DFT results

r²SCAN predicts that intermetallic HfZr₂Fe (Cmc2₁) has a mean distance from Hf to its 2 nearest neighbours of 2.549 Å.